Calculated properties

compound & symmetry & case & functional & lowest ω$_{opt}$(Γ) (< 0 if imaginary) [cm⁻¹] \\
\hline
rhombohedral ordered In$_{0.5}$Al$_{0.5}$Te & R-3m & - & PET-OMAD-S (machine-learned potential) & 72.17 \\
hexagonal Ti$_{2}$Rh$_{2}$GaAl & P-6m2 & - & HSE06 hybrid DFT & 55.33 \\
trigonal Zr$_{3}$Pt$_{2}$NiGe$_{3}$ & P3m1 & - & PET-OMat-S+D3(BJ) (machine-learned potential) & 67.22 \\
CdHgSTe & P3m1 & +1% biaxial strain in the (11-20) plane & DFT (PBEsol) & 24.90 \\